Calculated properties

Task: estimate the r2SCAN meta-GGA result for a P dopant on a B site (P<sub>B</sub>) in cubic AsB (F-43m) (neutral) (remark: rough, as its electronic state depends on the k-points).
Answer: off-center displacement of P 0.10 angstrom

Q: What does r2SCAN meta-GGA give for a P dopant on an In site (P<sub>In</sub>) in cubic In<sub>2</sub>O<sub>3</sub> (C2-symmetric In site, charge +2)?
A: The off-center displacement of P is 0.44 angstrom.

Task: estimate the r2SCAN meta-GGA result for a P dopant on an O site (P<sub>O</sub>) in B1 MgO (neutral, 1 unpaired electron).
Answer: off-center displacement of P 0.00 angstrom

Task: estimate the r2SCAN meta-GGA result for a P dopant on an As site (P<sub>As</sub>) in zinc blende AsGa (neutral).
Answer: off-center displacement of P 0.00 angstrom

Task: estimate the r2SCAN meta-GGA result for a P dopant on a Sn site (P<sub>Sn</sub>) in rutile O<sub>2</sub>Sn (P4<sub>2</sub>/mnm) (charge +1).
Answer: off-center displacement of P 0.00 angstrom

Task: estimate the r2SCAN meta-GGA result for a P dopant on an In site (P<sub>In</sub>) in w-InN (charge +2).
Answer: off-center displacement of P 0.01 angstrom